Calculated properties

With transition-state theory on r²SCAN+rVV10, we obtain for the reaction W-O + HBr → W-Br + H-O of one molecule with one W-O bond in amorphous WO3 (at one 1.7 Å bond picked for a low transition state, with the attacked W bonded to 5 O, and the leaving O to 1 W) (remark: not checked against measurements; a learned potential made the glass; its cells are open ones, with large voids; may be several orders of magnitude too high; the search is unsure in glasses with a metal; rough, as the saddle's unstable mode wasn't resolved; the attacked bond doesn't fully break; no tunnelling or back reaction) a log10 of the rate constant in s⁻¹ (once the molecule is beside the bond, 25 °C) of 8.5 and a log10 of the rate per bond in s⁻¹ (in equilibrium with the gas at 1 bar, 25 °C) of 8.2.